Within r²SCAN+rVV10, a top Al atom (originally bonded to 6 F) carrying 1 CF3COO (the surface has 1 F fewer) on sixfold-coordinated site on the α-AlF3 (01-12) surface (1.92 nm² cell) is found to have an atoms-in-molecules (AIM) Bader charge of Al of 2.66 e, a total Bader charge of the ligands of -0.85 e, a displacement of the Al atom away from the surface of -0.12 Å, a shortest Al–surface bond length of 1.79 Å and a number of surface bonds retained by the Al atom of 5.